Calculated properties

compound & symmetry & case & experiment & theory & remark & result \\
\hline
reaction Ru(C6H6)(tmm)* → Ru(cyclo[CCHCHCHCHCH])(tmm)* + H* on Ru(0001) & - & tmm: trimethylenemethane & - & r2SCAN+rVV10//rev-vdW-DF2 & the same calculation in rev-vdW-DF2 missed its lab check & barrier height from the adsorbed reactant to the transition state 0.69 eV; transition-state energy relative to the gas-phase reactant -1.40 eV \\
V_O near the Al2O3/GaN(0001) interface & - & Al2O3/GaN interface #2 (N-polar, (000-1)), 2.9 Å on the amorphous Al2O3 side, bonded to 3 Al & - & r2SCAN meta-GGA & one site in one model; includes a wider rearrangement of the stack; a lower structure may be missing; the same calculation in HSE06 missed its lab check & E(+2/0) − E_V, with E_V of GaN 1.07 eV \\
4-atom Bi cluster on H-passivated Si(111) with one H per surface Si atom & - & lowest-energy isomer identified, without surface reaction & - & DFT (PBEsol) & the same calculation in r2SCAN+rVV10 missed its lab check & binding energy per atom relative to free atoms (positive = bound) 2.44 eV; energy required to break up into separate 2- and 2-atom clusters on the surface 3.37 eV \\
interstitial O near the interface of amorphous Al2O3 on amorphous InGa3Zn2O8 & - & 2.9 Å into the amorphous Al2O3 from interface 2, bonded to 4 Al at charge +2, bonded to 3 Al at charge -2 & - & HISS & one site in one model; the same calculation in HSE06 missed its lab check & effective correlation energy U (negative for negative-U behavior), charge state 0 1.77 eV; effective correlation energy U (negative for negative-U behavior), charge state -1 -0.46 eV \\
nitrogen-on-oxygen substitutional defect in amorphous indium-gallium-zinc oxide (In:Ga:Zn molar ratio of 5:1:6) & - & on the site of the oxygen atom that had bonds of 1.82, 1.85 and 2.06 Å to Ga, Zn and In, E_F at the bottom of the conduction band, with respect to ½N2 and ½O2 & - & HISS & a learned potential made the glass; not checked against measurements, and a related check on crystals missed; one site in one model & E^f (q = +1) 5.43 eV; E^f (q = -1) 3.66 eV \\
amorphous Ta2O5 surface bearing 4.7 OH groups per nm² & - & reaction Hf(OiPr)4 → Hf(OiPr)3* + OiPr* (Hf(OiPr)4 = tetraisopropoxohafnium), 1.27 nm² supercell & - & r2SCAN+rVV10 & this method missed its lab check on barriers; crowded by its periodic images; one patch of a glass that a learned potential made; the adsorbed molecule has a nearly broken bond; the saddle may be that of another motion; the slab has a lower form & activation barrier relative to the adsorbed state 1.08 eV \\
hydrolysis of the Ga–Sb bond in the GaSb cluster model Ga(OH)2(H2O)-SbH2 by H2O in aqueous solution & - & hydrolysis in pure H₂O, 3 explicit waters in addition to the reactants & - & ωB97M-V/SMD//B3LYP-D4 & this method missed its lab check; the metal has fewer neighbors than in many solids, so may react far more easily than its film; the metal may hold too few waters; ωB97M-V's barriers on metals are below measured ones & overall free-energy barrier ΔG‡ (25 °C, largest climb from the reactants or any earlier minimum) 103.8 kJ/mol; base-10 logarithm of the per-bond Eyring rate (s⁻¹) in neat water at 25 °C -5.4 \\
clean TiN(100) slab & - & intact adsorbed SiHMe3, 0.86 nm⁻² coverage & - & r2SCAN on r2SCAN+rVV10 geometries & - & work function after adsorption 2.29 eV \\
amorphous Ga-Zn oxide (Ga:Zn = 5:1) & - & O atom (bonded to 2 Ga and 1 Zn; 3.03 Å from the defect) at an O vacancy holding one H (charge +1; as H on metal; the missing O was bonded to 2 Ga and 2 Zn; nearest metals Ga at 1.9 Å, Zn at 2.0 Å, Zn at 2.3 Å, Ga at 2.4 Å and Ga at 3.2 Å) & - & HSE06 on r2SCAN geometries & such values missed their lab check; a learned potential made the glass & nuclear quadrupole coupling constant C_Q of ¹⁷O 3.71 MHz \\
gas-phase dissociative ionization e⁻ + GeMe3(OSiH3) → GeMe2(OSiH3)⁺ + CH3 + 2 e⁻ & - & - & - & B2GP-PLYP-D3(BJ)//ωB97X-D3(BJ) & not checked against measurements & thermochemical reaction threshold ΔE(0 K) 9.83 eV \\
amorphous Al2O3 surface bearing 7.2 OH groups per nm² & - & reaction [C5HF6O2]* + Mo(CO)6 → [C5HF6O2]Mo(CO)5* + CO at a full inhibitor layer of hexafluoroacetylacetone (enol) (bound by Hhfac + OH* → C5HO2F6* + H2O; 2.7 per nm²), less one molecule per cell,, 1.11 nm² periodic slab, gas held at 10 Pa & - & transition-state theory on HSE06-D3(BJ)//r2SCAN+rVV10 & not checked against measurements; one patch of a glass that a learned potential made; the slab has a lower form; with estimated vibrations & Arrhenius activation energy referenced to the adsorbed state at 250 °C 1.86 eV; log10 of the first-order rate constant for reaction of the adsorbed species, in s⁻¹, at 250 °C -5.7; log k_b (base 10, backward reaction, s⁻¹) at 250 °C 11.5; base-10 logarithm of the reactive sticking coefficient, 250 °C -19.4 \\
low-cristobalite SiO2 (101) facet terminated by single silanols at 4.9/nm² & - & C atom (in C4H8O; bonded to 2 H and 2 C; one of 2 alike) of reacted butanal (turned into C4H9O2 (with OH from the slab, on Si)), 0.61 nm⁻² coverage & - & PBEsol ΔSCF on r2SCAN+rVV10 geometries & its lab check passed, but had no case like this; other products may be lower & C 1s core ionization energy (relative to the vacuum level of the surface with no adsorbate, calibrated using one experimental peak) 290.15 eV \\
a-InGaZnO (In:Ga:Zn = 2:1:1) & - & Zn atom (neighbours O at 1.92, 1.93 and 1.96 Å; H at 1.64 Å; nearest metal Ga at 2.99 Å; 1.64 Å from the defect) at interstitial H (charge -1; as H on metal; nearest metals Zn at 1.6 Å, In at 1.8 Å, In at 3.2 Å, In at 3.4 Å and Ga at 3.5 Å) & - & r2SCAN meta-GGA & such values missed their lab check; a learned potential made the glass; usually not the lowest form at this charge; includes a lasting rearrangement of the glass & ⁶⁷Zn quadrupolar coupling constant C_Q 11.3 MHz; asymmetry parameter η of the electric field gradient tensor 0.80 \\
3C-SiC & F-43m & Sc on C's site, charge +3, Sc relaxed off the site, like an interstitial beside a vacancy, no free-carrier scattering, 1e20 defects/cm³, 300 K, relaxation-time approximation & - & PBEsol (partly with r2SCAN force constants) + T-matrix and Boltzmann transport & the same calculation in r2SCAN missed its lab check on dopants that give free carriers; the defect's scattering is probably a little low; from a small supercell, whose images affect the defect strongly & phonon frequency at 50% thermal conductivity accumulation 2.0 THz; phonon MFP at 50% thermal conductivity accumulation 580 nm \\
gas-phase dissociative ionization e⁻ + Hdmamp → (CH3)2NCH2C(CH3)2⁺ (rearranged) + OH + 2 e⁻ & - & parent molecule: 1-dimethylamino-2-methyl-2-propanol & - & r2SCAN-D4//ωB97X-D3(BJ) & - & thermochemical reaction threshold ΔE(0 K) 9.37 eV \\
H atom transfer from adsorbed CH3NHCH to the Si-terminated CoSi2(111) surface, leaving CH3NHC* & - & - & - & harmonic transition-state theory on r2SCAN+rVV10//rev-vdW-DF2 & the same calculation in rev-vdW-DF2 missed its lab check on barriers & log10 k_f(200 °C) in s⁻¹ 6.3; log10 k_f(300 °C) in s⁻¹ 7.7; log10 k_f(400 °C) in s⁻¹ 8.7; log10 k_b (s⁻¹ per site, unit coverages) at 300 °C 5.2 \\
LiSr2Ge3 & Fmmm & r2SCAN structure, axes a < b < c & - & r2SCAN meta-GGA & - & G/A (ballistic) across (001) 0.0709 ×10¹⁵ S/m²; G/A (ballistic) across (100) 0.109 ×10¹⁵ S/m²; G/A (ballistic) across (010) 0.0540 ×10¹⁵ S/m²; G/A (ballistic) across (110) 0.0871 ×10¹⁵ S/m²; G/A (ballistic) across (101) 0.101 ×10¹⁵ S/m²; G/A (ballistic) across (011) 0.0674 ×10¹⁵ S/m² \\
beta-Ga2O3 & - & C interstitial, charge 0, on the O site with 3 Ga at 1.84 to 1.94 Å, atom: Ga with 1 C at 1.97 Å and 5 O at 1.97 to 2.23 Å, 2.0 Å from the defect & - & r2SCAN ΔSCF & such values missed their lab check, which had only other elements & Ga 2p XPS chemical shift vs. the equivalent site in the defect-free crystal -0.46 eV; Ga 2p core-level binding energy shift relative to the average over Ga sites in the perfect crystal -0.50 eV; initial-state contribution to the Ga 2p core-level shift relative to the same site in the perfect crystal -0.18 eV; final-state relaxation contribution to the Ga 2p BE shift from the perfect-lattice value at the same site -0.28 eV \\
C substitutional at the Se site of freestanding single-layer 1T-ZrSe2 & - & - & - & rev-vdW-DF2 & - & stable charge state at midgap Fermi level -1 e \\
gaseous TiPhCl3 & - & name: trichloro(phenyl)titanium & - & ωB97M-V//ωB97X-D3(BJ) & - & change in cation energy upon geometry optimization from the neutral structure -0.32 eV; energy change of the anion on relaxation from the neutral geometry -0.47 eV \\
Si0.5Ge0.5(100)-(2×1), with one Cl on each dimer atom, after adsorbing 3.3 O per nm² & - & removal of one surface atom as GeO(g), 1.23 nm² cell & - & HSE06//r2SCAN+rVV10 & not checked against measurements; a rebuilt layer, which a real surface needn't reach; an upper bound; one random arrangement of the alloy & energy cost of removal at the easiest site found, with any ligands abstracted from the surface 4.65 eV \\
Sc/F co-doped ZrO2 (antipolar o-phase, Pbca, 6.25% Sc on cation sites, 3.12% F on anion sites) & - & fully relaxed Zr30Sc2O62F2 supercell, one special quasi-random structure & - & r2SCAN meta-GGA & not checked against measurements & energy relative to the polar o-phase (Pca2_1) -8.8 meV per formula unit \\
(110) Co1 Si1 surface & No. 198 & outer planes as cut: CoSi/Co/Co/CoSi at depths of 0.0/0.7/0.9/1.6 Å & Co1 Si1 (P213): work function 4.87 eV (polycrystal) & optB88-vdW//rev-vdW-DF2 & not checked against measurements & E_vac − E_F 4.8 eV \\
an O vacancy with added NH near the interface of amorphous SiO2 on amorphous InGaZnO4 (model 2) & - & 2.3 Å into the amorphous InGaZnO4 from interface 1 & - & HISS & one site in one model; shallow levels aren't counted; the passivant doesn't stay bonded at the defect; includes a wider rearrangement of the stack & stable charge state q at E_F = E_V (amorphous InGaZnO4) 4 e; thermodynamically stable charge state for E_F at the a-InGaZnO4 CBM 0.00 e \\